Calculated properties

[PBE0-D3(BJ)//ωB97X-D3(BJ)] gaseous HfCl, name: hafnium monochloride (remark: not checked against measurements; includes a large, rough spin-orbit shift): vertical ionization energy = 7.05 eV, adiabatic IE = 6.92 eV, adiabatic electron affinity = 0.51 eV, anion vertical detachment energy = 0.65 eV
[optB86b-vdW] a 3-layer stack of MoSe2 in AbA CaC AbA stacking, sites lettered from the bottom, anions in capitals (remark: not checked against measurements): distance between neighboring atomic planes at the interface of layers 1 and 2 from the bottom = 3.171 Å, distance between neighboring atomic planes at the interface of layers 2 and 3 from the bottom = 3.171 Å
[rev-vdW-DF2] Si_Ti defect 4.0 Å beneath the Al-terminated (110) surface of Al3Ti, Si does not stay on-site when relaxed: h_Si above the clean-surface top atomic plane = -2.42 Å, off-centre displacement of the silicon atom = 1.61 Å, d_min(Si–Al) = 2.51 Å, d_min(Si–Ti) = 2.85 Å, net Bader charge of Si = -1.58 e, largest atomic displacement in the host lattice = 1.20 Å
[RPBE//r²SCAN+rVV10] hydroxylated α-cristobalite SiO2(101) with 4.9 single silanols per nm², reaction O-H* + HfCp2Me2 → O-Hf(C5H5)2Me* + CH4 (first ligand exchange), A = 1.63 nm² per surface cell (remark: not checked against measurements): pre-reaction adsorption energy, negative when bound = 0.28 eV, energy of reaction between isolated reactants and isolated products = -1.71 eV, E(adsorbed products) − E(separated reactants), before desorption = -1.60 eV, E_des (product) = -0.10 eV
[PBEsol] single layer of SnS-type SnS, uniform polarization reversal at fixed lattice (remark: not checked against measurements): ferroelectric switching barrier = 2.04 meV per 4-atom cell
[RPBE ΔSCF on r²SCAN+rVV10 geometries] gaseous tris(dimethylamido)gallium (Ga(NMe2)3), Ga atom (bonded to 3 N), free molecule (remark: its lab check passed, but lacked some of these elements): Ga 2p3/2 XPS chemical shift vs. Ga bonded to 3 C in gas-phase TMGa = -0.55 eV
[r²SCAN] rhodium monosilicide (Pnma), isolated 0.64 nm thick (001) slab, atomic layers: 8, termination: Si on Rh (both surfaces), as-cut outer layer spacing: 0.93 Å: relaxed d_1,2 (top layer = 1) = 0.862 Å, relaxed d_2,3 (top layer = 1) = 0.437 Å, relaxed d_3,4 (top layer = 1) = 1.049 Å
[DD-PBE0] O-site N in amorphous Ga-Zn mixed oxide ([Ga]:[Zn] = 1:2), O site originally coordinated by four Zn atoms at 1.95, 1.97, 2.00 and 2.02 Å (remark: a learned potential made the glass; not checked against measurements, and a related check on crystals missed; one site in one model): transition level (-/+) below Ec = 1.50 eV, transition level (-/+) above Ev = 2.47 eV
[PBEsol ΔSCF on r²SCAN+rVV10 geometries] bare Ir(111), C atom (in C2H5Zn; bonded to 2 H, C and Zn) of reacted ZnEt2 (split into C2H5Zn (on Ir) and C2H5 (on Ir)), coverage 0.98 per nm² (remark: its lab check passed, but had no case like this; other products may be lower): C 1s core-electron binding energy (CEBE) from EF on a scale anchored to one measured line = 282.91 eV
[r²SCAN] amorphous InGaZnO4, O atom (bonded to 2 In and 2 Ga; 3.03 Å from the defect) at an O vacancy holding two H (charge 0; as two H on metals; the missing O was bonded to 2 In, 1 Ga and 1 Zn; nearest metals Ga at 2.1 Å, In at 2.2 Å, Zn at 2.3 Å, In at 2.5 Å and Zn at 3.2 Å) (remark: not checked against measurements; a learned potential made the glass; with the core hole its sign may differ): initial-state O 1s core-level shift (CLS) from the mean O binding energy in the defect-free film = 0.24 eV, initial-state O 1s core-level shift (CLS) from the same atom's binding energy in the pristine structure = 0.09 eV
[LAK on r²SCAN geometries] amorphous ternary oxide containing gallium and zinc in a mole ratio of 1 to 1, O atom (neighbours Ga at 1.80 Å (which has 3 O), Zn at 1.87 Å (4 O), Zn at 1.94 Å (4 O); 1.63 Å from the defect) at an O vacancy (charge +1; the missing O was bonded to 1 Ga and 2 Zn; nearest metals Ga at 1.5 Å, Zn at 2.1 Å, Zn at 2.2 Å, Ga at 2.9 Å and Ga at 3.2 Å) (remark: a learned potential made the glass; this form is never the stable one in HSE06): spin-up minus spin-down s-electron count in the atomic PAW sphere = 0.007 electrons, p-projected spin density integrated over the atomic PAW sphere = 0.066 electrons
[HSE06] an O vacancy in amorphous In-Zn oxide (In:Zn = 1:5), 150-atom sample no. 3, Fermi level at the conduction band minimum, against ½O2 (remark: a learned potential made the glass; not checked against measurements; corrected for the glass's own relaxation; a lower path may be missing): formation energy of the most stable site plus percolation barrier for migration, charge +2 = 3.19 eV